Simulation summary

With ωB97M-V//ωB97X-D3(BJ), we obtain for the gas-phase dissociation BH3(NMe3) → BH3 + NMe3 (remark: not checked against measurements) a BDE at 0 K of 1.52 eV.
Calculations on the gas-phase reaction RhCp(CO)(SMe2) → RhCp(SMe2) + CO with a collision-limit estimate on CCSD(T)//PBE0-D3(BJ) (remark: not checked against measurements; a ground state's spin is unsure) yield a log10 of an upper bound on the high-pressure rate constant in s⁻¹ at 200 °C of -6.9, a log10 of an upper bound on the high-pressure rate constant in s⁻¹ at 300 °C of -2.3 and a log10 of an upper bound on the high-pressure rate constant in s⁻¹ at 400 °C of 0.9.